an O vacancy with 2 N in place of 2 O beside it near the interface of amorphous SiO2 on amorphous InGaZnO4 (model 2), 1.2 Å into the amorphous InGaZnO4 from interface 1 by hybrid DFT (HSE06) (remark: one site in one model) → net spin moment (charge state 0) 0.00 μB
substitutional defect Nb_Mo in an unsupported 2H-MoSe2 sheet one monolayer thick by hybrid DFT (HSE06) (remark: such sites, shapes and spins missed their lab check) → net spin moment (charge +1) 0.0 μB, distance from the Nb atom to its nearest neighbour, Se (charge +1) 2.54 Å, net spin moment (charge 0) 1 μB, distance from the Nb atom to its nearest neighbour, Se (charge 0) 2.54 Å, Bader charge of the Nb atom (charge 0) 1.53 e, net spin moment (charge -1) 0.0 μB